Calculated properties

At the transition-state theory on rev-vdW-DF2//r2SCAN+rVV10 level, the reaction O-H* + AlMe2(OiPr) → O-AlMe(OiPr)* + CH4 (AlMe2(OiPr) = isopropoxodimethylaluminium) at a full inhibitor layer of aniline (bound by aniline + OH* → C6H6N* + H2O; 4.5 per nm²) on amorphous Al2O3 with 7.2×10¹⁴ OH/cm² (1.11 nm² supercell, gas pressure 10 Pa) (remark: not checked against measurements; one patch of a glass that a learned potential made; the slab has a lower form; with estimated vibrations) shows a log10 of the net rate per site in s⁻¹, ignoring competing reactions (150 °C) of -17.1, a log10 of the net rate per site in s⁻¹, ignoring competing reactions (250 °C) of -14.8 and a log10 of the net rate per site in s⁻¹, ignoring competing reactions (350 °C) of -13.2.